Calculations on Nb$_3$SI$_3$Br$_4$ [P3m1] with rev-vdW-DF2 yield a net spin moment of 0.00 μB per atom. Calculations on In$_6$Ni$_4$Y [P-6m2] with r²SCAN yield a net spin moment of 0.00 μB per atom. With rev-vdW-DF2, we obtain for Sn$_3$GeO$_8$ [Immm] a net spin moment of 0.00 μB per atom. With r²SCAN, we obtain for Ti$_2$CSe [P6$_3$/mmc] a net spin moment of 0.00 μB per atom. Calculations on Co$_3$Mn$_2$Si [Cmmm] with r²SCAN yield a net spin moment of 1.52 μB per atom. Calculations on TiNb3C4 [Cmmm] with r²SCAN yield a net spin moment of 0.00 μB per atom. Calculations on ZnCdMg$_2$S$_4$ [I-42m] with r²SCAN yield a net spin moment of 0.00 μB per atom. With HSE06, we obtain for La7Y24GaO48 [R-3] a net spin moment of 0.00 μB per atom.